- K2NaAlAs2 (Ibam): DFT (PBE) calculated band-gap energy 1.02 eV
- Ga3AlB2N6 (Cm), at 4 GPa: PET-OMAD-S (machine-learned potential) volume 9.2 Å³/atom
- PbCdSeTe (R3m), at 2 GPa: DFT (PBE) a 4.310 Å, cell length c 21.00 Å, volumetric mass density 7.758 g/cc, average nearest-neighbour interatomic distance 2.969 Å, minimum first-shell distance around Te 3.022 Å, maximum distance from Te to its first-shell neighbors 3.199 Å
- InGaO3 (Cm), -2% uniaxial strain along [010]: DFT (PBEsol) (remark: doubtful) hole effective mass mh* harmonically averaged over directions 1.838 m₀
- Ca2NF (P-3m1): GLLB-SC me* 0.46 m₀
- BaSr2Cl6 (P-6): DFT (r2SCAN) a 7.887 Å, cell length c 4.461 Å, volumetric mass density 3.630 g/cc, average nearest-neighbour interatomic distance 3.056 Å, minimum first-shell distance around Cl 2.947 Å, maximum distance from Cl to its first-shell neighbors 3.677 Å
- Hf3ZrSe8 (C2/m), +1% biaxial strain in the (100) plane: PBE+D3(BJ) calculated band-gap energy 0.22 eV
- CdZn6O7 (Imm2), +0.8% biaxial strain in the (010) plane: DFT (PBEsol) maximum distance from O to its first-shell neighbors 2.189 Å, relative change in the (010) interplanar spacing -0.816 %
- NaBaHfBiO6 (F-43m): PET-OMat-S (machine-learned potential) volume 14.8 Å³/atom
- HfZrTiN3 (P3m1), -0.8% biaxial strain in the (0001) plane: DFT (r2SCAN) N(E) within ~0.4 eV of EF 0.339 states/eV per atom, strain-induced change in total energy 2.454 meV/atom, half-trace of the in-plane stress tensor (compression negative) -4.271 GPa
- NdRu3Si2 (P6/mmm): DFT (PBEsol) volumetric mass density 8.657 g/cc, average nearest-neighbour interatomic distance 2.546 Å, a 5.566 Å, cell length c 3.601 Å, ⟨dNN⟩ (Nd site, 20-fold coordination) 3.313 Å
- In6Se5S, atomically thin sheet, +1% biaxial strain in its plane: DFT (r2SCAN) me* 0.20 m₀
- manganese telluride (MnTe) (P63/mmc): SCAN largest local spin magnetic moment μ_spin 4.114 μ_B [expt.: ordered moment = 5 μB (NiAs type, for Mn)]
- SnSi4C5 (I-4m2): HSEsol calculated smallest valence-to-conduction band gap at the same k-point 2.015 eV
- LaYHf2O7 (Imma): SevenNet-l3i5 (machine-learned potential) K0 167 GPa
- Mg4GeSiO8 (P3m1), +1.6% uniaxial strain along [0001]: HSE06@PBE calculated band-gap energy 5.79 eV